First-principles data

Pb₂PF (space group R3̄m); r2SCAN; cell length a: 4.145 Å; lattice parameter c: 18.37 Å
D022-TiGa3 (space group I4/mmm), (100) surface, 7.6 Å film; PBE; specific surface energy: 1.43 J/m^2
Li₄Cd₂SnGeS₈ (space group Pm); PET-OMAD-S (machine-learned potential); atomic volume: 21.6 Å^3/atom
MnCoPdNi (space group Pmm2), (110) surface, 4.2 Å thick; PBEsol; work function φ: 4.88 eV
GdO (gadolinium monoxide) (space group F4̄3m), (110) surface, 7.6 Å thick; r2SCAN (remark: not the ground state); ionization potential: 3.15 eV
SnSSe (space group C2/m), isolated sheet, layer count 1; HSE06@PBE; calculated minimum vertical band gap: 1.771 eV
Au2Cu (space group P-3m1), (0001) surface, 13.3 Å film; WC; mean density of states in a window of roughly ±0.2 eV centred on EF: 0.291 states/eV per atom
1T-nickel ditelluride (space group P3̄m1), (101̄0) surface, 13.3 Å thick; PBEsol; specific surface energy: 0.71 J/m^2
W₃Mo (space group Cmmm), (010) surface, 6.7 Å thick; LDA; specific surface energy: 3.62 J/m^2
MnFeNi₂ (space group P4/mmm); PBE; atomic volume: 11.8 Å^3/atom
TiPdZn₂ (space group P4/mmm), (110) surface, 8.5 Å thick; PBE; mean density of states in a window of roughly ±0.2 eV centred on EF: 0.883 states/eV per atom
BiSb₅Te₉ (space group P1), neutral Sb monovacancy (site 5 of 5), supercell size: 30 atoms; r2SCAN+rVV10; calculated largest gap near EF: 0.556 eV; calculated HOMO-LUMO energy gap ΔEHL: 0.000 eV